Q: What does PBEsol give for Zr substituting for Hf in Hf2GaAl3 [R-3m] (1 in 8)?
A: The DOS near EF (about ±0.4 eV) is 0.362 states/eV per atom.

Task: estimate the HSEsol result for NbWSi3C5 [P3m1, no. 156].
Answer: DOS near EF (about ±0.4 eV) 0.226 states/eV per atom

Task: estimate the HSE06 result for neutral Va(Pd) (10-fold site) in a sheet of Pd5SnTe2 (simulation box of 32 atoms).
Answer: DOS near EF (about ±0.4 eV) 0.352 states/eV per atom

Task: estimate the HISS result for Pt(Co) in L21 MnCo2Al (1 of 16 replaced).
Answer: DOS near EF (about ±0.4 eV) 0.465 states/eV per atom, degree of spin polarisation around EF -48.27 %, net magnetic moment of the simulation cell (spin only) 49.64 Bohr magnetons and largest local spin magnetic moment μ_spin 3.723 Bohr magnetons

Task: estimate the PBEsol result for a neutral O vacancy in calcite-type TiBO3 [R-3c] (40-atom cell).
Answer: DOS near EF (about ±0.4 eV) 0.513 states/eV per atom, degree of spin polarisation around EF 96.36 %, net magnetic moment of the simulation cell (spin only) 8 Bohr magnetons and largest local spin magnetic moment μ_spin 0.824 Bohr magnetons

Task: estimate the PBEsol result for neutral Va(Pt) (site 1 of 4) in MgPt9Al2 [P4/mmm, no. 123] (simulation box of 48 atoms).
Answer: DOS near EF (about ±0.4 eV) 0.652 states/eV per atom

Q: What does HSE06 give for neutral O(i) in RuNi3Si4 [R3, no. 146] (simulation box of 32 atoms)?
A: The DOS near EF (about ±0.4 eV) is 0.174 states/eV per atom.

Q: What does rev-vdW-DF2 give for VNi2Si3 [R3m]?
A: The DOS near EF (about ±0.4 eV) is 0.529 states/eV per atom.

Task: estimate the SOGGA11 result for YRhGe [Pnma, no. 62].
Answer: DOS near EF (about ±0.4 eV) 0.508 states/eV per atom

Task: estimate the r2SCAN+rVV10 result for Ru(Fe) (next to 8 Fe) in Fe6Si [R-3m, no. 166] (1 of 24 replaced).
Answer: DOS near EF (about ±0.4 eV) 0.589 states/eV per atom, degree of spin polarisation around EF -35.15 %, net magnetic moment of the simulation cell (spin only) 58.4 Bohr magnetons and largest local spin magnetic moment μ_spin 2.752 Bohr magnetons

Q: What does TASK give for rocksalt TiN [Fm-3m, no. 225]?
A: The DOS near EF (about ±0.4 eV) is 0.390 states/eV per atom.

Q: What does PBEsol give for a neutral Rh vacancy in CaRhN [P42/mmc] (24-atom cell)?
A: The DOS near EF (about ±0.4 eV) is 0.525 states/eV per atom.

Q: What does PBEsol give for neutral Va(Zn) in PtZn3 [Pm-3m, no. 221] (simulation box of 32 atoms)?
A: The DOS near EF (about ±0.4 eV) is 0.313 states/eV per atom.

Q: What does HSE06 give for a neutral Ga-on-Te antisite in Y4GaTeSe2 [P2/m] (32-atom cell)?
A: The DOS near EF (about ±0.4 eV) is 0.284 states/eV per atom.

Task: estimate the rVV10 result for In(Sn) (next to 6 S) in NbSn2S5Se [P1, no. 1] (1 of 8 replaced).
Answer: DOS near EF (about ±0.4 eV) 0.232 states/eV per atom

Q: What does PBEsol give for Pb substituting for Au in CaAuBi [Cmc21] (1 in 8)?
A: The DOS near EF (about ±0.4 eV) is 0.333 states/eV per atom.

Q: What does r2SCAN+SOC give for a neutral Pd vacancy (4-fold site) in Ba2Pd3AgIn4 [C222] (30-atom cell)?
A: The DOS near EF (about ±0.4 eV) is 0.586 states/eV per atom.

Q: What does HSE06 give for Zn(Pt) (site 1 of 4) in WPt9In2 [P4/mmm, no. 123] (Zn doping level: 2.78%)?
A: The DOS near EF (about ±0.4 eV) is 0.322 states/eV per atom.

Q: What does r²SCAN give for InFeF3 [Pm-3m, no. 221] (remark: doubtful: this method may have relaxed the cell to another structure than the given one)?
A: The DOS near EF (about ±0.4 eV) is 0.171 states/eV per atom.

Q: What does r2SCAN+SOC give for Au2Cu4Sn3Bi3 [P3m1, no. 156]?
A: The DOS near EF (about ±0.4 eV) is 0.392 states/eV per atom.

Q: What does PBEsol give for neutral Mg(Ni) in MgNiF5 [C2/c, no. 15] (simulation box of 28 atoms) (remark: not the ground state)?
A: The DOS near EF (about ±0.4 eV) is 0.188 states/eV per atom, the degree of spin polarisation around EF is 52.83 %, the net magnetic moment of the simulation cell (spin only) is 2 Bohr magnetons and the largest local spin magnetic moment μ_spin is 0.558 Bohr magnetons.

Q: What does r²SCAN give for Pd(Al) in fluorite-type PtAl2 (1 of 16 replaced)?
A: The DOS near EF (about ±0.4 eV) is 0.382 states/eV per atom.

Task: estimate the MGGAC result for Co(Ni) (4-fold site) in Y2RhNi3Ga4 [C222, no. 21] (1 of 9 replaced).
Answer: DOS near EF (about ±0.4 eV) 0.564 states/eV per atom

Task: estimate the PBEsol result for neutral Va(Sr) (8-fold site) in Sr3Fe2O4Cl2 [I4/mmm, no. 139] (simulation box of 33 atoms).
Answer: DOS near EF (about ±0.4 eV) 0.354 states/eV per atom, degree of spin polarisation around EF -63.10 %, net magnetic moment of the simulation cell (spin only) 20.62 Bohr magnetons and largest local spin magnetic moment μ_spin 2.978 Bohr magnetons